We ran transition-state theory on rev-vdW-DF2//r2SCAN+rVV10 (no better than guessing on published processes) on the initial uptake of MoCl5 after the inhibitor dichlorodimethylsilane (100 Pa; a full layer wherever it stays) on bare W(110) versus amorphous Si3N4 with 4.3 NH2 and 4.3 NH per nm² (precursor at 10 Pa) (remark: this method missed its lab check on sticking probabilities; first steps on ideal surfaces, not a film's selectivity; one patch of a glass that a learned potential made; the slab has a lower form; this approach missed its lab check on selectivity; uptake on Si3N4 is rough; uptake on W(110) may be too high) and found that its log10 of the uptake selectivity for W(110) over Si3N4 (ratio of rates) at 250 °C is 11.1, its log10 of the uptake selectivity for W(110) over Si3N4 (ratio of rates) at 400 °C is 9.9 and its log10 of the uptake selectivity for W(110) over Si3N4 (ratio of rates) at 550 °C is 9.2.